DFT results

polar o-ZrO<sub>2</sub> co-doped with cation-site Gd (3.12%) and anion-site F (1.56%), 0 GPa, Zr<sub>31</sub>GdO<sub>63</sub>F quasirandom supercell, single configuration, single domain, 1-axis on the long axis, 3-axis on the polarization vector as defined from cubic fluorite
functional: r2SCAN
remark: not checked against measurements
elastic stiffness constant C<sub>11</sub>: 346 GPa
elastic stiffness constant C<sub>22</sub>: 381 GPa
elastic stiffness constant C<sub>33</sub>: 373 GPa
elastic stiffness constant C<sub>23</sub>: 126 GPa
elastic stiffness constant C<sub>13</sub>: 102 GPa
elastic stiffness constant C<sub>12</sub>: 134 GPa

a-InZnO (In:Zn = 5:1), In atom (neighbours O at 2.13, 2.14, 2.17, 2.22, 2.26 and 2.27 Å; nearest metal In at 3.14 Å; 3.04 Å from the defect) at interstitial H (charge 0; as H on metal; nearest metals Zn at 1.9 Å, Zn at 2.8 Å, Zn at 3.0 Å, In at 3.0 Å and In at 3.1 Å)
functional: LAK on r²SCAN geometries
remark: a learned potential made the glass; the isotropic part lacks core polarization; this form is never the stable one in HSE06
isotropic ¹¹⁵In HFCC: -49.2 MHz
weakest principal hyperfine coupling to the indium-115 nucleus: -48.0 MHz
second-strongest principal hyperfine coupling to the indium-115 nucleus: -48.7 MHz
¹¹⁵In hyperfine interaction along the principal axis of strongest coupling: -51.0 MHz

an extra Y atom in amorphous WN, relaxed from the largest voids, mean over sites
functional: RPBE on r²SCAN geometries
remark: not checked against measurements; a learned potential made the glass; the glass settled further at some sites
solution energy with respect to elemental bulk Y: -2.27 eV

Ce-substituted Pca2₁ HfO<sub>2</sub>, 18.8% of cation sites, 0 GPa, one Hf<sub>26</sub>Ce<sub>6</sub>O<sub>64</sub> quasirandom supercell, spatially uniform +P to −P switching, tetragonal pathway
functional: r²SCAN+rVV10
remark: this method missed its lab check; real films switch at far lower fields
intrinsic switching field from the maximum slope of the energy path, forward: 10.7 MV/cm
E<sub>c</sub> (intrinsic, max. path slope, backward): 9.7 MV/cm

shorted FeCAP made of (111)-oriented Pca21 Hf<sub>0.5</sub>Zr<sub>0.5</sub>O<sub>2</sub> and Ru(0001) electrodes, 6 cation planes thick, ordered alloy, hcp Ru strained to fit the film, abrupt single-domain model, polarization counted from cubic fluorite, polarized from bottom to top, with one O vacancy just above cation plane 1 from the bottom (by its place in the cubic fluorite), on a site that is fourfold in the bulk, one per 45 Å², neutral cell
functional: RPBE on r²SCAN+rVV10 geometries
remark: not checked against measurements
uncorrected energy cost of creating a vacancy, taking O<sub>2</sub> at 0 K as the reference state: 4.04 eV

gaseous MoMe(CO)2, name: dicarbonyl(methyl)molybdenum
functional: ωB97X-D3(BJ)
Hirshfeld partial charge on molybdenum: 0.52 e
sum of Hirshfeld atomic charges over the CH3 ligand: -0.18 e
Hirshfeld fragment charge of each CO ligand: -0.17 e
Hirshfeld spin on Mo: 0.78
spin population on the CH₃ ligand from Hirshfeld analysis: 0.04
net spin population on each carbon monoxide ligand by Hirshfeld partitioning: 0.09

α-cristobalite SiO<sub>2</sub>(101) terminated by 4.9 non-geminal single silanol groups per nm², reaction O-HfCl3* + H2 → O-HfHCl2* + HCl (co-reactant's ligand exchange; following O-H* + HfCl4 → O-HfCl3* + HCl; the grafted Hf is bonded to one O and one OH of the surface), 1.63 nm² supercell
functional: rev-vdW-DF2//r²SCAN+rVV10
remark: not checked against measurements
binding energy before reaction (negative if bound): -0.08 eV
reaction energy with both reactants and products at infinite separation: 1.89 eV
energy of reaction from isolated reactants to adsorbed products, before any product desorbs: 1.49 eV
E<sub>des</sub> of the gaseous product: 0.41 eV

gas-phase dissociative ionization e⁻ + GaHMe → GaMe + H⁺ + 2 e⁻
functional: ωB97M-V//ωB97X-D3(BJ)
remark: not checked against measurements
0 K thermochemical threshold energy: 15.01 eV

gas-phase dissociation BMe3(PH3)⁺ → BMe2(PH3)⁺ + CH3
functional: ωB97M-V//ωB97X-D3(BJ)
remark: not checked against measurements
dissociation energy D_0: 0.35 eV

H interstitial in 1:3:2 (In:Ga:Zn) amorphous In-Ga-Zn oxide, sample #2, 168 atoms
functional: r2SCAN
remark: a learned potential made the glass; not checked against measurements
average energy across every O site relative to the most stable form found, +1 charge state: 0.90 eV
energy standard deviation across all O sites, charge +1: 0.40 eV

Cl loss from SiCl<sub>2</sub>* to give SiCl* and Cl* on the Si-terminated (111) facet of CoSi<sub>2</sub> already carrying 16.1 Si adatoms per nm², supercell area of 1.12 nm²
functional: r²SCAN+rVV10//rev-vdW-DF2
remark: not checked against measurements
reaction energy for separately adsorbed reactants and products: -0.36 eV

the reaction Mo(NH3)(CO)* → Mo(NH3)* + CO* on Mo/N-terminated β-Mo2N(001)
functional: rev-vdW-DF2
remark: this method puts whole depositions too far uphill
reaction energy for separately adsorbed reactants and products: 0.10 eV